Relaxed structures from a DFT study of an O vacancy near the interface of Al2O3 on In0.5Ga0.5As(110)

They can include metastable forms and reference structures, such as a clean host or a free molecule. Learned potentials proposed many of the starting structures, and made any amorphous part.

A reaction's end (Al60As54Ga30H6In24O89, charge +2), relaxed in r2SCAN:
263
Lattice="11.849 0 0 0 12.4576 0 0.4713 -0.3127 30.4117" pbc="T T T"
As 1.61 4.133 0.139
As 7.334 8.284 0.142
As 1.578 8.251 0.18
As 1.603 -0.002 0.311
As 7.802 4.182 0.433
Ga 3.038 6.205 0.479
Ga 9.043 1.937 0.641
Ga 8.876 6.489 0.653
Ga 8.904 10.057 0.705
Ga 2.686 10.311 0.826
As 7.699 12.31 0.78
Ga 2.711 2.11 0.885
H 8.501 12.322 2.066
In 0.161 4.139 2.339
In 0.222 8.234 2.426
In 6.011 8.215 2.42
In 6.065 4.178 2.463
In 0.107 12.365 2.478
As 10.436 2.039 2.636
As 4.413 2.125 2.626
As 4.38 6.173 2.566
As 10.391 6.215 2.563
As 10.39 10.249 2.639
As 4.357 10.256 2.613
In 5.792 12.4 2.654
Ga 8.927 2.008 4.628
As 1.632 4.11 4.558
As 7.596 4.097 4.599
Ga 3.06 6.147 4.637
Ga 8.964 6.178 4.616
As 1.682 8.212 4.61
As 7.563 8.23 4.563
Ga 8.919 10.304 4.637
As 1.668 12.386 4.61
As 7.532 12.389 4.648
Ga 2.995 2.044 4.678
Ga 3.007 10.298 4.69
In 11.88 4.073 6.631
In 11.879 8.223 6.636
As 4.359 2.006 6.748
As 10.29 1.989 6.698
In 5.978 4.071 6.67
As 4.376 6.136 6.719
As 10.29 6.148 6.706
In 5.971 8.211 6.652
As 4.38 10.293 6.743
As 10.287 10.306 6.695
In 5.955 12.386 6.738
In 11.891 12.377 6.661
Ga 2.966 6.137 8.742
As 1.602 8.212 8.742
Ga 8.908 10.295 8.739
As 7.553 -0.087 8.813
Ga 2.956 1.995 8.79
Ga 8.917 1.983 8.754
As 1.593 4.064 8.756
As 7.558 4.053 8.773
Ga 8.916 6.133 8.765
As 7.562 8.21 8.75
Ga 2.974 10.282 8.776
As 1.613 12.362 8.772
In 11.855 -0.109 10.836
In 5.924 4.035 10.816
In 11.853 4.041 10.842
As 4.354 6.124 10.791
In 5.95 8.191 10.806
In 11.848 8.204 10.809
As 4.363 10.267 10.836
As 10.238 10.279 10.826
In 5.917 -0.09 10.857
As 4.321 1.971 10.877
As 10.248 1.968 10.851
As 10.248 6.115 10.873
Ga 2.996 6.133 12.822
Ga 8.782 10.295 12.812
Ga 8.835 1.965 12.876
As 1.668 4.047 12.9
Ga 8.817 6.081 12.895
As 1.635 8.208 12.869
Ga 3.054 10.253 12.912
As 1.663 12.305 12.906
As 7.436 -0.086 13.002
Ga 2.986 1.948 12.958
As 7.429 4.019 12.978
As 7.475 8.17 12.953
As 10.415 2.014 14.803
In 11.771 8.181 14.829
As 10.192 10.255 14.821
As 10.274 6.06 14.901
In 11.808 12.299 14.854
In 5.767 4.016 15.044
In 11.98 4.076 14.986
As 4.186 6.107 14.985
In 5.863 8.124 15.034
As 4.355 10.262 15.063
As 4.238 1.9 15.173
In 6.023 -0.075 15.257
Ga 8.573 10.339 16.618
Ga 2.454 6.329 16.751
Ga 2.662 9.92 16.832
Ga 9.278 2.069 16.911
As 7.724 3.985 16.885
Ga 8.997 6.088 16.977
Ga 2.638 1.899 17.082
As 1.379 12.114 17.122
As 7.516 8.095 17.156
As 0.969 8.185 17.15
As 1.347 4.112 17.338
As 7.733 0.066 17.394
H 3.505 9.481 18.201
H 7.153 3.848 18.27
O 3.538 6.647 18.279
O 10.539 2.613 18.433
H 10.649 9.882 18.445
H 9.884 0.468 18.478
O 9.911 5.486 18.766
O 3.428 1.459 18.889
Al 11.148 4.243 18.902
O 5.053 4.11 19.121
O 10.482 0.29 19.228
Al 11.287 11.211 19.234
Al 2.228 0.14 19.387
Al 3.885 5.366 19.423
Al 3.958 7.999 19.381
Al 7.181 8.523 19.621
O 5.364 9.119 19.557
O 8.28 9.932 19.627
O 8.897 7.68 19.836
Al 9.899 9.094 19.871
Al 11.17 1.823 20.022
Al 4.086 2.723 19.971
O 0.986 11.199 19.962
O 6.448 11.588 20.096
O 2.878 4.125 20.217
Al 9.076 6.037 20.247
O 3.398 11.306 20.237
O 1.124 1.381 20.254
O 6.005 2.325 20.408
Al 6.306 4.056 20.394
O 4.677 6.644 20.384
O 2.449 8.411 20.369
Al 5.043 10.64 20.406
O 7.425 5.42 20.501
O 0.892 5.79 20.498
O 10.949 3.61 20.644
O 11.443 8.553 20.713
Al 2.131 10.12 20.688
Al 6.425 0.711 20.795
O 10.261 10.713 20.783
Al 8.229 11.232 20.777
Al 0.971 7.436 20.979
O 8.167 0.572 21.111
O 6.856 8.003 21.385
Al 1.788 4.67 21.506
O 3.601 2.137 21.642
Al 6.001 6.405 21.557
O 10.731 1.222 21.715
Al 1.898 1.829 21.792
O 9.938 5.957 21.847
O 5.499 4.584 21.878
Al 11.355 9.96 22.042
O 5.308 0.402 22.064
O 5.091 10.184 22.145
Al 10.318 4.227 22.228
O 1.351 9.947 22.249
Al 9.074 1.457 22.287
O 7.882 10.508 22.393
O 1.179 3.25 22.488
O 8.829 3.194 22.618
Al 6.585 9.265 22.589
O 2.744 5.454 22.761
O 0.688 7.132 22.785
O 1.48 0.533 22.954
Al 4.882 1.971 22.992
Al 10.744 7.164 23.029
Al 11.533 0.445 23.098
O 5.269 6.672 23.127
O 10.515 8.895 23.191
O 11.147 11.254 23.331
Al 4.836 11.613 23.274
Al 4.458 5.067 23.37
O 9.04 0.451 23.734
O 11.216 4.425 23.727
Al 2.076 9.654 23.832
O 6.536 1.974 23.854
O 3.001 8.184 23.899
O 4.358 3.424 24.02
Al 2.075 6.626 23.962
Al 8.052 11.404 23.974
O 4.156 0.74 24.145
Al 7.644 3.338 24.127
O 6.262 8.752 24.214
O 3.31 10.901 24.186
O 6.352 11.707 24.185
Al 0.541 3.035 24.318
O 11.251 1.602 24.383
Al 4.645 7.671 24.432
Al 2.412 0.601 24.49
O 10.21 6.733 24.642
Al 10.791 10.044 24.633
O 6.904 4.769 24.663
O 2.142 2.284 24.932
O 3.757 6.031 24.942
O 0.761 9.674 24.962
O 8.941 10.278 24.971
Al 6.074 0.663 25.303
Al 9.568 1.316 25.261
Al 11.321 5.364 25.292
O 8.878 2.959 25.356
O 1.01 6.407 25.425
Al 3.769 2.84 25.575
O 12.165 3.865 25.883
Al 6.654 8.54 25.94
O 2.116 -0.152 26.046
O 7.802 0.494 25.968
Al 3.415 11.101 26.03
O 7.608 7.031 26.081
O 4.921 8.212 26.15
Al 9.358 7.056 26.183
O 5.08 1.834 26.328
Al 6.91 5.348 26.303
O 5.042 11.534 26.307
O 10.843 10.358 26.395
O 3.064 4.02 26.75
Al 3.873 5.639 26.691
O 10.285 5.676 26.786
O 2.603 9.763 26.844
Al 0.723 9.979 26.807
Al 9.063 10.134 26.813
O 10.158 1.471 26.902
O 7.22 9.862 26.951
Al 9.062 3.1 27.172
O 5.46 5.468 27.151
Al 1.263 6.855 27.172
Al 1.394 3.705 27.293
O 9.526 8.401 27.304
O 2.983 7.008 27.444
O 7.815 4.36 27.478
Al 3.822 8.609 27.525
O 12.22 8.31 27.607
Al 7.997 0.388 27.745
Al 5.844 10.783 27.714
Al 1.818 0.349 27.845
O 1.012 2.001 27.834
O 0.817 5.312 27.977
O 0.56 11.488 27.98
O 9.148 11.512 27.992
Al 5.02 1.247 28.088
O 3.47 0.534 28.238
O 6.358 -0.07 28.312
Al 11.154 1.894 28.279
O 8.091 2.045 28.268
O 10.471 3.544 28.349
Al 10.931 5.244 28.387
O 4.809 9.64 28.488
Al 10.736 8.283 28.652
Al 6.985 3.379 28.831
Al 10.786 11.516 28.818
O 5.463 2.631 29
O 10.553 6.636 29.38
O 10.736 0.744 29.528
O 10.618 9.844 29.513
H 4.577 5.901 29.743

A reaction's end (Al60As54Ga30H6In24O89, charge +2), relaxed in r2SCAN:
263
Lattice="11.849 0 0 0 12.4576 0 0.4713 -0.3127 30.4117" pbc="T T T"
As 1.627 4.138 0.127
As 7.338 8.281 0.147
As 1.597 8.251 0.168
As 1.617 0.001 0.294
As 7.808 4.174 0.426
Ga 3.059 6.208 0.469
Ga 9.049 1.929 0.639
Ga 8.88 6.484 0.653
Ga 8.909 10.052 0.708
Ga 2.704 10.314 0.807
As 7.705 12.305 0.779
Ga 2.732 2.113 0.865
H 8.508 12.317 2.064
In 0.181 4.138 2.329
In 0.241 8.234 2.415
In 6.024 8.217 2.426
In 6.083 4.178 2.464
In 0.125 12.366 2.461
As 10.453 2.039 2.628
As 4.429 2.127 2.615
As 4.398 6.172 2.562
As 10.409 6.214 2.554
As 10.408 10.25 2.632
As 4.371 10.26 2.602
In 5.808 12.402 2.659
Ga 8.952 2.011 4.629
As 1.652 4.112 4.551
As 7.621 4.1 4.596
Ga 3.081 6.149 4.632
Ga 8.99 6.18 4.611
As 1.704 8.215 4.6
As 7.587 8.232 4.56
Ga 8.943 10.306 4.635
As 1.691 12.391 4.59
As 7.557 12.393 4.647
Ga 3.018 2.048 4.668
Ga 3.028 10.301 4.68
In 11.907 4.075 6.628
In 5.999 8.214 6.65
In 11.908 8.228 6.63
In 11.916 12.383 6.637
In 5.986 -0.067 6.74
As 4.389 2.012 6.738
As 10.315 1.993 6.705
In 6.009 4.076 6.671
As 4.403 6.139 6.714
As 10.32 6.152 6.701
As 4.409 10.297 6.731
As 10.315 10.309 6.692
As 1.655 -0.089 8.733
Ga 3 6.139 8.74
As 1.637 8.216 8.735
As 7.597 8.212 8.745
Ga 8.941 10.298 8.741
As 7.585 -0.083 8.816
Ga 2.993 2.004 8.782
Ga 8.949 1.988 8.772
As 1.623 4.068 8.754
As 7.594 4.06 8.773
Ga 8.952 6.138 8.762
Ga 3.011 10.283 8.765
In 11.884 -0.097 10.774
In 5.973 4.039 10.824
In 11.887 4.045 10.844
As 4.394 6.123 10.788
In 5.993 8.189 10.806
In 11.885 8.208 10.801
As 4.41 10.265 10.823
As 10.275 10.285 10.829
In 5.958 -0.086 10.865
As 4.367 1.98 10.867
As 10.277 1.974 10.882
As 10.284 6.122 10.873
Ga 3.045 6.123 12.823
Ga 8.822 10.306 12.825
As 1.753 12.318 12.798
Ga 8.879 1.958 12.938
As 1.692 4.052 12.909
Ga 8.86 6.082 12.902
As 1.676 8.197 12.86
Ga 3.095 10.236 12.893
As 7.46 -0.085 13.02
Ga 3.043 1.983 12.952
As 7.483 4.023 12.983
As 7.52 8.179 12.952
In 11.832 -0.148 14.644
In 11.786 8.158 14.794
As 10.24 10.253 14.836
As 10.425 1.984 14.916
As 10.291 6.043 14.922
In 11.991 4.051 14.991
As 4.267 6.107 14.972
In 5.917 8.14 15.039
In 5.898 4.033 15.102
As 4.387 10.28 15.052
As 4.325 1.942 15.161
In 6.089 -0.06 15.314
Ga 8.609 10.335 16.645
Ga 2.521 6.342 16.702
Ga 2.704 9.793 16.783
As 7.848 3.867 16.946
As 1.704 12.253 16.861
Ga 9.012 6.028 17.012
Ga 2.768 2.114 17.079
As 0.97 8.157 17.125
Ga 9.48 1.881 17.172
As 7.551 8.076 17.166
As 1.393 4.194 17.324
As 7.751 0.022 17.425
H 0.305 -0.111 17.465
H 3.491 9.496 18.207
H 7.171 3.852 18.295
O 3.556 6.668 18.266
O 10.707 2.749 18.429
H 10.586 9.95 18.496
O 9.957 5.53 18.82
O 3.454 1.507 18.872
Al 11.267 4.362 19.047
O 10.511 0.393 19.071
O 5.04 4.126 19.117
Al 2.251 0.157 19.319
Al 3.877 5.381 19.41
Al 3.927 8.002 19.393
Al 11.099 11.323 19.37
Al 7.141 8.527 19.626
O 5.322 9.128 19.561
O 8.231 9.942 19.647
O 0.948 11.175 19.684
O 8.852 7.693 19.86
Al 9.851 9.107 19.857
Al 11.164 1.781 19.953
Al 4.076 2.753 19.99
O 6.387 11.601 20.103
O 1.155 1.351 20.229
O 2.851 4.155 20.206
O 3.334 11.303 20.208
Al 9.051 6.051 20.262
O 2.371 8.392 20.327
O 5.979 2.343 20.419
Al 6.294 4.069 20.388
O 0.767 5.73 20.446
O 4.634 6.656 20.401
Al 4.984 10.648 20.41
O 7.399 5.437 20.512
Al 2.019 10.12 20.563
O 10.942 3.59 20.698
O 11.389 8.561 20.7
Al 6.382 0.726 20.799
O 10.198 10.732 20.838
Al 8.151 11.246 20.783
Al 0.893 7.405 20.925
O 8.12 0.577 21.116
O 6.808 8.013 21.39
Al 1.735 4.651 21.492
O 3.578 2.166 21.647
Al 5.969 6.41 21.563
O 10.729 1.19 21.694
Al 1.881 1.807 21.781
O 5.458 4.591 21.865
O 9.898 5.952 21.863
O 5.259 0.415 22.061
Al 11.301 9.945 22.061
O 5.045 10.195 22.145
Al 10.281 4.218 22.241
O 1.296 10.007 22.171
Al 9.076 1.445 22.261
O 7.834 10.517 22.401
O 1.169 3.232 22.486
O 8.805 3.176 22.616
Al 6.54 9.278 22.59
O 2.69 5.471 22.722
O 0.642 7.121 22.735
O 1.461 0.522 22.952
Al 4.851 1.987 22.996
Al 10.701 7.15 23.033
Al 11.514 0.436 23.091
O 5.231 6.668 23.133
O 10.478 8.882 23.205
Al 4.399 5.075 23.344
O 11.113 11.249 23.341
Al 4.799 11.626 23.27
O 9.014 0.455 23.723
O 11.2 4.423 23.723
Al 2.031 9.684 23.765
O 6.499 1.98 23.859
Al 2.03 6.64 23.937
O 2.952 8.205 23.853
O 4.325 3.443 24.021
Al 8.017 11.417 23.981
Al 7.629 3.326 24.118
O 4.131 0.755 24.154
O 6.213 8.758 24.211
O 3.262 10.921 24.164
O 6.314 11.715 24.181
Al 0.522 3.029 24.311
O 11.231 1.598 24.374
Al 4.592 7.685 24.417
Al 2.387 0.595 24.491
O 6.918 4.772 24.643
O 10.173 6.72 24.643
Al 10.758 10.043 24.637
O 2.116 2.277 24.934
O 3.683 6.048 24.915
O 0.738 9.683 24.93
O 8.91 10.284 24.972
Al 9.554 1.313 25.247
Al 6.044 0.675 25.293
Al 11.289 5.355 25.291
O 8.86 2.951 25.352
O 0.967 6.415 25.404
Al 3.743 2.836 25.573
O 12.139 3.858 25.878
Al 6.61 8.531 25.934
O 2.088 -0.159 26.046
O 7.773 0.484 25.954
Al 3.377 11.085 26.014
O 7.573 7.029 26.077
O 4.874 8.207 26.14
Al 9.322 7.047 26.183
O 5.06 1.839 26.33
Al 6.887 5.338 26.284
O 5.001 11.517 26.299
O 10.817 10.338 26.396
O 3.033 4.02 26.739
Al 3.831 5.641 26.66
O 10.251 5.666 26.784
O 2.57 9.752 26.835
Al 0.7 9.972 26.792
Al 9.028 10.122 26.811
O 10.134 1.455 26.893
O 7.184 9.851 26.945
O 5.421 5.458 27.1
Al 9.034 3.092 27.164
Al 1.229 6.849 27.157
Al 1.368 3.698 27.287
O 9.493 8.391 27.303
O 2.948 6.999 27.435
O 7.782 4.35 27.473
Al 3.784 8.601 27.525
O 12.192 8.304 27.595
Al 7.97 0.378 27.731
Al 5.808 10.776 27.704
Al 1.796 0.343 27.845
O 0.988 1.996 27.83
O 0.788 5.306 27.965
O 0.535 11.481 27.97
O 9.121 11.502 27.985
Al 5 1.247 28.086
O 3.447 0.545 28.232
O 6.33 -0.078 28.299
Al 11.13 1.884 28.267
O 8.068 2.033 28.26
O 10.446 3.533 28.338
Al 10.905 5.235 28.381
O 4.777 9.63 28.485
Al 10.711 8.277 28.643
Al 6.971 3.367 28.835
Al 10.762 11.507 28.806
O 5.447 2.622 29.012
O 10.54 6.631 29.374
O 10.72 0.735 29.519
O 10.604 9.838 29.505
H 4.603 5.904 29.736

A reaction's end (Al60As54Ga30H6In24O89, charge +2), relaxed in r2SCAN under constraints:
263
Lattice="11.849 0 0 0 12.4576 0 0.4713 -0.3127 30.4117" pbc="T T T"
As 1.63 4.141 0.115
As 7.332 8.284 0.148
As 1.595 8.255 0.165
As 1.618 0.005 0.289
As 7.804 4.177 0.432
Ga 3.06 6.213 0.464
Ga 9.043 1.932 0.65
Ga 8.873 6.49 0.657
Ga 8.904 10.053 0.712
Ga 2.703 10.316 0.806
As 7.699 12.307 0.779
Ga 2.738 2.118 0.857
H 8.505 12.316 2.062
In 0.181 4.141 2.322
In 0.242 8.236 2.416
In 6.02 8.219 2.429
In 6.082 4.18 2.473
In 0.126 12.369 2.461
As 10.453 2.042 2.632
As 4.427 2.129 2.614
As 4.395 6.173 2.559
As 10.409 6.216 2.552
As 4.368 10.263 2.603
As 10.409 10.252 2.628
In 5.806 12.404 2.664
As 1.65 4.113 4.547
Ga 8.954 2.011 4.638
As 7.623 4.101 4.601
Ga 3.081 6.147 4.632
Ga 8.991 6.181 4.614
As 1.705 8.215 4.6
As 7.587 8.233 4.559
Ga 8.945 10.307 4.63
As 1.692 12.391 4.59
As 7.558 12.393 4.648
Ga 3.018 2.05 4.669
Ga 3.029 10.302 4.684
In 11.908 4.074 6.629
In 11.911 8.226 6.634
In 11.919 12.383 6.641
In 5.989 -0.066 6.745
As 4.392 2.012 6.736
As 10.316 1.992 6.713
In 6.014 4.074 6.679
As 4.406 6.136 6.711
As 10.321 6.151 6.702
In 6.002 8.212 6.653
As 4.413 10.297 6.732
As 10.319 10.308 6.68
As 1.661 -0.091 8.736
Ga 3.005 6.133 8.739
As 1.645 8.213 8.735
As 7.6 8.211 8.745
Ga 8.947 10.296 8.727
As 7.589 -0.085 8.819
Ga 2.997 2.004 8.783
Ga 8.955 1.985 8.787
As 1.624 4.065 8.754
As 7.599 4.057 8.781
Ga 8.957 6.138 8.768
Ga 3.017 10.282 8.771
In 11.896 -0.098 10.783
In 5.982 4.032 10.837
As 4.399 6.114 10.784
In 5.993 8.182 10.807
In 11.897 8.204 10.804
As 4.415 10.262 10.83
As 10.287 10.283 10.799
In 5.963 -0.086 10.873
As 4.37 1.978 10.867
As 10.286 1.969 10.9
In 11.894 4.041 10.851
As 10.293 6.12 10.875
Ga 3.056 6.117 12.824
Ga 8.825 10.3 12.778
As 1.758 12.317 12.815
As 1.7 4.048 12.916
Ga 8.87 6.08 12.906
As 1.684 8.19 12.868
As 7.524 8.176 12.946
Ga 3.099 10.234 12.901
As 7.467 -0.092 13.024
Ga 8.894 1.948 12.967
Ga 3.055 1.981 12.96
As 7.503 4.016 12.989
In 11.826 12.286 14.657
In 11.777 8.155 14.793
As 10.221 10.237 14.771
As 10.299 6.028 14.929
As 10.434 1.967 14.964
In 12.001 4.035 15.003
As 4.301 6.102 14.96
In 5.931 8.145 15.044
In 5.943 4.032 15.122
As 4.39 10.284 15.067
As 4.359 1.953 15.158
In 6.105 -0.059 15.329
Ga 8.632 10.328 16.621
Ga 2.542 6.344 16.667
Ga 2.687 9.793 16.782
As 1.726 -0.166 16.862
As 7.887 3.833 16.984
Ga 9.031 6.006 17.029
Ga 2.797 2.123 17.069
As 0.97 8.14 17.119
As 7.576 8.063 17.168
Ga 9.565 1.846 17.272
As 1.433 4.208 17.316
As 7.775 0.004 17.43
H 0.338 0.006 17.471
H 11.015 10.435 17.668
H 3.459 9.492 18.222
H 7.181 3.859 18.321
O 3.556 6.666 18.252
O 10.807 2.802 18.459
O 9.984 5.534 18.848
O 3.452 1.508 18.886
O 10.459 0.477 19.133
O 5.02 4.119 19.116
Al 11.345 4.424 19.106
Al 11.107 11.386 19.233
Al 2.239 0.174 19.332
Al 3.858 5.375 19.396
Al 3.903 7.997 19.38
O 5.302 9.12 19.548
Al 7.088 8.482 19.609
O 8.215 9.88 19.695
O 0.937 11.234 19.728
O 8.773 7.615 19.919
Al 11.179 1.834 19.996
Al 4.056 2.754 20.002
Al 9.724 9.004 20.15
O 6.369 11.603 20.086
O 2.835 4.156 20.215
O 3.334 11.3 20.196
O 1.158 1.383 20.254
Al 9.039 5.977 20.281
O 2.34 8.381 20.309
O 5.957 2.337 20.42
Al 6.268 4.055 20.389
O 0.736 5.691 20.424
O 4.61 6.65 20.398
Al 4.972 10.639 20.397
O 7.384 5.397 20.537
Al 2.014 10.125 20.529
O 10.936 3.61 20.742
O 11.36 8.506 20.693
O 10.242 10.69 20.725
Al 8.1 11.263 20.734
Al 6.357 0.727 20.799
Al 0.881 7.377 20.905
O 8.097 0.575 21.122
O 6.761 8.002 21.39
Al 1.723 4.634 21.507
Al 5.941 6.394 21.568
O 10.722 1.214 21.725
O 3.571 2.174 21.668
Al 1.879 1.808 21.81
O 5.424 4.577 21.864
O 9.885 5.939 21.889
Al 11.344 9.98 22.023
O 5.242 0.41 22.062
O 1.312 9.996 22.15
O 5.04 10.196 22.133
Al 9.061 1.441 22.266
Al 10.264 4.209 22.283
O 7.838 10.511 22.365
O 1.161 3.229 22.518
O 8.788 3.168 22.634
Al 6.527 9.276 22.579
O 2.679 5.466 22.723
O 0.641 7.099 22.718
O 1.454 0.52 22.973
Al 4.843 1.982 23.01
Al 10.706 7.15 23.03
Al 11.506 0.448 23.107
O 5.224 6.648 23.144
O 10.472 8.893 23.131
O 11.102 11.251 23.301
Al 4.79 11.619 23.268
Al 4.384 5.062 23.351
O 9.01 0.446 23.727
O 11.186 4.418 23.758
O 2.95 8.194 23.843
Al 2.038 9.676 23.752
O 6.49 1.968 23.866
Al 2.027 6.634 23.941
O 4.32 3.437 24.04
Al 8.015 11.404 23.954
Al 7.617 3.315 24.133
O 4.124 0.743 24.161
O 6.206 8.754 24.2
O 3.269 10.903 24.164
O 6.315 11.704 24.167
Al 0.514 3.025 24.346
O 11.227 1.589 24.407
Al 4.586 7.676 24.417
Al 2.38 0.6 24.508
Al 10.748 10.036 24.599
O 6.917 4.768 24.651
O 10.192 6.756 24.652
O 3.668 6.042 24.92
O 0.726 9.673 24.897
O 8.902 10.261 24.941
O 2.115 2.277 24.957
Al 6.036 0.652 25.302
Al 9.536 1.3 25.263
Al 11.292 5.363 25.308
O 8.847 2.941 25.364
O 0.965 6.422 25.41
Al 3.741 2.837 25.595
O 12.143 3.866 25.905
Al 6.608 8.532 25.923
O 2.078 -0.174 26.048
O 7.771 0.474 25.961
Al 3.378 11.082 26.011
O 7.574 7.032 26.073
O 4.871 8.208 26.133
Al 9.322 7.06 26.184
O 5.061 1.834 26.336
Al 6.887 5.34 26.289
O 5.006 11.524 26.288
O 10.811 10.352 26.353
Al 3.825 5.641 26.667
O 3.032 4.021 26.761
O 10.239 5.671 26.785
O 2.561 9.746 26.818
Al 0.688 9.978 26.77
Al 9.03 10.129 26.791
O 10.119 1.451 26.908
O 7.184 9.856 26.928
O 5.418 5.47 27.098
Al 9.025 3.091 27.174
Al 1.225 6.859 27.164
Al 1.369 3.702 27.322
O 9.493 8.406 27.3
O 2.944 7.002 27.438
O 7.774 4.35 27.482
Al 3.779 8.603 27.517
O 12.183 8.315 27.586
Al 7.973 0.376 27.738
Al 5.811 10.777 27.696
O 0.983 1.989 27.839
Al 1.789 0.333 27.857
O 0.779 5.321 27.975
O 0.521 11.473 27.965
O 9.124 11.496 27.98
Al 4.999 1.242 28.091
O 3.447 0.534 28.221
O 6.33 -0.082 28.3
Al 11.124 1.884 28.274
O 8.057 2.032 28.268
O 10.443 3.536 28.341
Al 10.894 5.241 28.383
O 4.771 9.637 28.47
Al 10.707 8.285 28.645
Al 6.963 3.366 28.845
Al 10.758 11.508 28.817
O 5.439 2.618 29.019
O 10.531 6.639 29.372
O 10.716 0.734 29.527
O 10.602 9.84 29.511
H 4.604 5.91 29.73
